DFT results

Compound, Symmetry, System, Functional, Remark, Result
clean Ga-adatom GaN(000-1)-(2×2) surface, -, "reaction AlCl3(g) → AlCl2* + Cl* (dissociative adsorption; AlCl2 goes to the N rest atom and Cl to the Ga adatom) at an adatom and the nearest rest atom (bare Ga and bare N), slab model with a 1.05 nm² lateral cell", ωB97M-V//r²SCAN+rVV10, not checked against measurements, adsorption energy before reaction (negative if bound) -4.90 eV; reaction energy (from the separated reactants to the product) -5.50 eV
amorphous AlOF, -, "ligand transfer F* + Hacac → acac* + HF, which hands acac to a top Al atom (originally bonded to 4 F and 2 O), 1.39 nm² cell", RPBE//r²SCAN+rVV10, not checked against measurements; one site of one small amorphous model; other bonds change too; the product has a lower form; the starting site has a lower form, reaction energy (from the separated reactants to the separated products) 1.44 eV
SiH4* dissociation to SiH3* + H* on Si/Ru(0001) with 11.8 Si atoms/nm², -, slab area 1.02 × 10⁻¹⁴ cm² per cell, harmonic transition-state theory on optB88-vdW//rev-vdW-DF2, the same calculation in rev-vdW-DF2 missed its lab check on clean surfaces' barriers; the surface itself rearranges; the layer rearranges into a lower form than its reference; the layer has a lower arrangement that the search missed, "log10 of the backward rate constant in s⁻¹ (300 °C, per site at unit coverages) -1.5"
bare TiN(100), -, "MoOF4 adsorbed on a full inhibitor layer of acetylacetone (enol) (bound by Hacac → C5H7O2* + ½ H2; 3.4 per nm²), less one molecule per cell,, 1.78 nm² cell, gas at 10 Pa", transition-state theory on rev-vdW-DF2//r²SCAN+rVV10, not checked against measurements; its electronic state is in doubt; with estimated vibrations, "log10 of the equilibrium fractional coverage by the intact molecule, ignoring reactions (400 °C) 0.0"
InGaZnO4, "P2/m, #10", "nitrogen atom occupying an oxygen lattice site, ordered cation arrangement, most stable geometry at each charge q", DD-r²SCAN, not checked against measurements, relaxation volume (charge 0) 2.5 Å³
HCOO adsorbed on the Co (0001) facet, -, -, rev-vdW-DF2, -, shortest bond from adsorbate O to surface Co 1.97 Å; O-C bond length within the adsorbate 1.27 Å; C-H bond length within the adsorbate 1.11 Å
unsupported 8-cation-layer HfO2 (110) slab cleaved from the monoclinic P21/c phase, -, after adsorption of 5 H2O per 38 Å² on each of the two surfaces, r²SCAN+rVV10, not checked against measurements, mean bond length of O bound to 3 cations (at the surface) 2.08 Å; mean Bader charge of O bound to 3 cations (at the surface) -1.30 e; mean bond length of OH bound to 1 cation (at the surface) 2.09 Å; mean Bader charge of OH bound to 1 cation (at the surface) -0.69 e; mean bond length of OH bound to 2 cations (at the surface) 2.14 Å; mean Bader charge of OH bound to 2 cations (at the surface) -0.68 e
α-Al2O3, "R-3c, #167", "carbon atom occupying an aluminum lattice site next to an aluminum vacancy, charge -1, spin 1/2, about C1 symmetry, nucleus: Al with 6 O at 1.89 to 1.95 Å, part of the defect, 5.84 Å from the atom with the most spin", r²SCAN on HSE06 geometries, the isotropic part lacks core polarization, isotropic ²⁷Al hyperfine coupling a -0.02 MHz; axial ²⁷Al hyperfine coupling b (A∥ = a + 2b) 0.10 MHz